DD-PBE0 on HSE06 geometries run on h-BN (P63/mmc), N on B's site next to O on N's site, at the measured lattice, charge 0, spin 1/2, about Cs symmetry, nucleus: B with 3 N at 1.43 to 1.44 Å, 2.43 Å from the atom with the most spin, mean of 2 alike finished: isotropic ¹¹B hyperfine coupling a = 12.8 MHz, axial ¹¹B hyperfine coupling b (A∥ = a + 2b) = 2.75 MHz, quadrupole coupling eQVzz/h of ¹¹B = 3.65 MHz, net spin on the atom (in its Voronoi cell) = 0.020 electrons